vacuum-separated ZrO2 (-111) slab containing 2 cation layers and constructed from the monoclinic structure (space group P21/c), H2O coverage of 4 per 44 Å² on each side by LDA on r2SCAN+rVV10 geometries (remark: not checked against measurements) => formation energy relative to monoclinic P21/c bulk and gas-phase H2O at 0 K -551.8 meV per cation
vacuum-separated Hf0.5Zr0.5O2 (100) slab containing 6 cation layers and constructed from the monoclinic structure (space group P21/c), alternating planes of hafnium and zirconium, uptake of 3 H2O per 27 Å² cell on each face by PBEsol on r2SCAN+rVV10 geometries (remark: not checked against measurements) => formation energy relative to monoclinic P21/c bulk and gas-phase H2O at 0 K -143.3 meV per cation
vacuum-separated HfO2 (111) slab containing 3 cation layers and constructed from the monoclinic structure (space group P21/c), H2O coverage of 4 per 49 Å² on each side by LDA on r2SCAN+rVV10 geometries (remark: not checked against measurements) => formation energy relative to monoclinic P21/c bulk and gas-phase H2O at 0 K -271.0 meV per cation